At the GGA-PBEsol level, the (11-20) surface of In2GaAlO6 (space group R-3, rhombohedral) (10.5 Å thin film) shows an ionization potential of 6.64 eV.

At the PBE0 level, Al6PAs2Sb3 (space group P3m1, trigonal) shows a theoretical largest energy gap near the Fermi level of 1.788 eV and a theoretical electronic gap between occupied and empty levels of 1.788 eV.

According to GGA-PBE, a neutral N vacancy (site 2 of 8) in SnGe3Si2N8 (space group Pm) (28-atom cell) (remark: doubtful) has a total spin magnetic moment of the cell of 0.457 Bohr magnetons and a maximum site-projected spin moment of 0.148 Bohr magnetons.

At the PET-OMat-S (machine-learned potential) level, Mn3Co3Ge2 (space group Amm2, orthorhombic) shows an E_f of -0.08 eV/atom.

At the DFT-LDA level, a neutral Si-on-Cr antisite in a sheet of CrSiTe3 (30-atom cell) (remark: doubtful: the moment doesn't fit the electron count, so bands are partly filled on this k-mesh) shows a total spin magnetic moment of the cell of 14.14 Bohr magnetons and a maximum site-projected spin moment of 3.108 Bohr magnetons.

According to GGA-PBE, a Ga-for-Si substitution (site 2 of 3) in TaSiC2 (space group P3m1, trigonal) (substituted fraction x = 1/12) has a substitution energy of 1.44 eV.

At the GGA-PBEsol level, the (111) surface of Cu3Au-type MnPt3 (8.9 Å thin film) shows a mean nearest-neighbor separation of 2.697 angstrom, a slab thickness between the outermost nuclei of 6.765 angstrom and a shortest interatomic distance of 2.674 angstrom.

According to GGA-PBEsol, a neutral Si monovacancy (next to 4 C) in Si5C3 (space group P1, triclinic) (supercell of 32 atoms, under carbon-rich conditions) (remark: doubtful: it relaxed to a cell whose proportions differ from the given one's by over 8%) has a formation enthalpy of 4.57 eV.

At the GGA-PBE level, a neutral Si monovacancy (next to 3 Mo, 5 Si and 2 W) in W3MoSi8 (space group Cmmm, orthorhombic) (36 atoms per supercell) shows a density of states within about 0.4 eV of the Fermi energy of 0.299 states/eV per atom.

At the PET-OMat-S (machine-learned potential) level, RuCoCuAl3 (space group Amm2, orthorhombic) (remark: without LO-TO splitting) shows a top zone-centre optical mode of 370 1/cm.

According to GGA-PBEsol, BaTaO3 (space group Pm-3m, cubic) has a density of states within about 0.4 eV of the Fermi energy of 0.232 states/eV per atom, a G_Hill of 97.52 GPa, a Young's modulus E in the Hill approximation of 251.0 GPa, a single-crystal elastic constant C11 of 378.7 GPa, a single-crystal elastic constant C12 of 105.1 GPa and a single-crystal elastic constant C44 of 77.54 GPa.

At the GGA-PBEsol level, Ba3Sr2Ta2Nb2O15 (space group P3m1, trigonal) shows a unit cell dimension a of 5.719 angstrom and a unit cell dimension c of 11.63 angstrom.

At the LDA (VWN) level, a 2D sheet of SnSSe (space group C2/m, monoclinic) (number of layers: 1) shows a theoretical min. direct gap of 0.817 eV.

At the PET-OMat-S+D3(BJ) (machine-learned potential) level, a Cl-for-Te substitution in MgZnTe2 (space group P-4m2, tetragonal) (substituted fraction x = 1/16) shows a substitution energy of -0.61 eV.

At the HSE06+D3(BJ) level, a neutral As antisite on the P site in In2GaPAs2 (space group P3m1, trigonal) (24 atoms per supercell) shows a theoretical largest energy gap near the Fermi level of 0.538 eV and a theoretical electronic gap between occupied and empty levels of 0.538 eV.

At the GGA-PBE level, a Ge-for-Al substitution (next to 8 Al, 3 Hf and 1 Nb) in HfNbAl6 (space group C2/m, monoclinic) (substituted fraction x = 1/18) shows a unit cell dimension a of 9.573 angstrom, a b-axis length of 3.892 angstrom, a unit cell dimension c of 7.804 angstrom, an average distance from the dopant site to its 12 nearest neighbors of 2.898 angstrom and a lattice volume change on a per-atom basis of -0.337 %.

According to GGA-PBEsol, WSnO4 (space group Cmmm) has a unit cell dimension a of 6.802 angstrom, a b-axis length of 7.013 angstrom, a unit cell dimension c of 3.014 angstrom, a mass density of 8.466 g/cm^3, a mean nearest-neighbor separation of 2.008 angstrom and a shortest interatomic distance of 1.943 angstrom.

According to PET-OMat-S (machine-learned potential), the (100) surface of PdNi (space group Pmmn) (5.4 Å film) has an E_surf of 1.82 J/m^2.

At the GGA-PBE level, a neutral Au antisite on the Ag site (next to 12 Ag) in AuAg3 (space group P-6m2, hexagonal) (36 atoms per supercell) shows a density of states within about 0.4 eV of the Fermi energy of 0.297 states/eV per atom.

According to GGA-PBE, Cd3S2Se (space group P3m1, trigonal) has a unit cell dimension a of 4.249 angstrom and a unit cell dimension c of 20.79 angstrom.

At the LAK level, Pb2TeS (space group P4/mmm, tetragonal) (remark: doubtful: the cell and its end members may not have kept one structure) shows an energy relative to the composition-weighted average of PbTe and PbS in their Fm-3m forms of 89.65 meV/atom.

According to GGA-PBE, TiMoTe4 (space group P-6m2, hexagonal) has a density of states within about 0.4 eV of the Fermi energy of 0.417 states/eV per atom.

According to GGA-PBEsol, a neutral As antisite on the P site in Ga4PAs3 (space group Pmm2, orthorhombic) (32 atoms per supercell) has an average nearest-neighbor outward relaxation at the defect site of 0.068 angstrom and a largest displacement of a host atom of 0.069 angstrom.

At the PET-OMAD-S (machine-learned potential) level, CsKNa2Se2 (space group P-4m2, tetragonal) (remark: doubtful: the cell and its end members may not have kept one structure) shows an energy relative to the composition-weighted average of KNaSe and CsNaSe in their F-43m forms of 8.147 meV/atom.